| formula | symmetry | functional | shortest interatomic distance [Å] |
|---|---|---|---|
| PdCu4 | C2/m | DFT-r2SCAN | 2.515 |
| ordered Rb0.4Na0.6Br | C2/m | DFT-HSE06 | 2.865 |
| Y2PdGa2 | C2/m | DFT-r2SCAN | 2.529 |
| ordered Zr0.5Ti0.5O2 | C2/m | DFT-r2SCAN | 1.885 |
| BeZn3SeTe3 | Cm | DFT-HSE06 | 2.295 |
| CuSn2GaO4 | C2/m | DFT-HSE06 | 1.875 |
| Hf2Nb2CN3 | P2/m | DFT-r2SCAN | 2.173 |
| Rb2NbF2Br4 | C2/m | DFT-r2SCAN | 1.915 |
| CaLaO4 | Cm | DFT-PBEsol | 1.377 |
| sodium hexafluoroscandate (Na3ScF6) | P2_1/c | DFT-HSE06 | 2.006 |
| Sr2ZnNAs | P21/m | DFT-HSE06 | 1.918 |
| Ta2WGe3Si3 | C2 | DFT-r2SCAN | 2.580 |
| FeCo2Se4 | C2/m | DFT-PBEsol | 2.318 |
| MgHg2Te3 | Cc | DFT-HSE06 | 2.797 |
| ordered Hf0.5Ti0.5Ge2 | C2/m | DFT-PBEsol | 2.745 |
| In3BiSe | P2_1/m | DFT-PBEsol | 2.798 |
| Ba2SiO2S2 | P2_1/m | DFT-HSE06 | 1.624 |
| Pd3Ag8 | C2/m | DFT-r2SCAN | 2.832 |
| lanthanum diarsenide (LaAs2) | P2_1/c | DFT-HSE06 | 2.468 |
| La3InSn3 | C2/m | DFT-r2SCAN | 2.969 |
| Sc2Zr2O7 | C2/m | DFT-HSE06 | 1.912 |
| Ag4In5 | C2/m | DFT-PBEsol | 2.813 |
| RhAg2F8 | C2/m | DFT-PBEsol | 1.884 |
| Ag8In2Sn | C2/m | DFT-r2SCAN | 2.885 |
| Ba2Ag2Sn | C2/c | DFT-r2SCAN | 2.858 |
| Fe3Ni7 | C2/m | DFT-r2SCAN | 2.451 |
| CrRu5 | Cm | DFT-PBEsol | 2.578 |
| SrLaAgSe3 | P2_1/m | DFT-PBEsol | 2.604 |
| Au3Ag2CuIn2 | Cm | DFT-PBEsol | 2.694 |
| Sr2PbSnO6 | P2_1/c | DFT-HSE06 | 2.064 |
| Ti4TaRu | C2/m | DFT-r2SCAN | 2.529 |
| Sr2Ni2As2N | C2/m | DFT-r2SCAN | 1.797 |